monoclinic Mn3Co2IrSi6 (C2/m, No. 12) was studied in LDA (remark: doubtful: it includes the strain energy of another functional's geometry), where its energy of mixing from MnCoSi2 and MnIrSi2 in the P4/mmm structure equals 12.61 meV/atom.